Simulation summary

* amorphous InGaZnO₄ with a low mass density of 5.53 g cm⁻³, Ga atom (with a share of the trapped electrons; neighbours O at 1.81, 1.83 and 1.97 Å; nearest metal Ga at 2.46 Å; 2.46 Å from the defect) at interstitial H (charge -1; as a hydroxyl; nearest metals Zn at 2.4 Å, Ga at 2.5 Å, In at 2.5 Å, In at 2.8 Å and Ga at 3.2 Å): HSE06 ΔSCF on r²SCAN geometries (remark: not checked against measurements; a learned potential made the glass; metals trap two of the electrons, and in HSE06 such forms are almost never as stable as charge +1; includes a lasting rearrangement of the glass; without the cell's charged background, about 0.2 eV higher per unit of positive charge) Ga 2p BE shift vs. mean Ga BE of the defect-free film -0.26 eV